Simulation summary

HSE06 run on barium hexafluorosilicate in R3̄m, uniaxial [0001] strain of +3%, laterally clamped finished: ⟨dNN⟩ = 1.837 Å, shortest Ba–X distance (X in the first shell) = 2.828 Å, longest Ba–neighbour distance in the first coordination sphere = 2.949 Å